First-principles data

Al₄Co₅Fe (P4/mmm), (110) surface, 4.0 Å film
functional: hybrid DFT (HSE06)
remark: doubtful: it includes the strain energy of another functional's geometry
surface energy γ: 1.95 J/m^2

full-Heusler Co₂TiGe, (110) surface, 6.1 Å film
functional: DFT (r2SCAN)
remark: doubtful
surface energy γ: 2.20 J/m^2

HfN (P6₃/mmc), (11-20) surface, 7.9 Å film
functional: r²SCAN+SOC
remark: doubtful: it includes the strain energy of another functional's geometry
surface energy γ: 2.64 J/m^2

CdFrP (P4/nmm), (100) surface, 6.7 Å film
functional: DFT (r2SCAN)
surface energy γ: 0.40 J/m^2

MoPt8 (I4/mmm), (110) surface, 11.8 Å film
functional: PET-OMat-S (machine-learned potential)
surface energy γ: 1.71 J/m^2

Y3ScAg2 (P4/mmm), (110) surface, 10.0 Å film
functional: DFT (r2SCAN)
surface energy γ: 1.03 J/m^2

IrScY (Pnma), (001) surface, 12.8 Å film
functional: HSEsol
remark: doubtful: it includes the strain energy of another functional's geometry
surface energy γ: 1.25 J/m^2

Bi₄SnSc₅ (I4/m), (110) surface, 13.2 Å film
functional: hybrid DFT (HSE06)
remark: doubtful: it includes the strain energy of another functional's geometry
surface energy γ: 0.82 J/m^2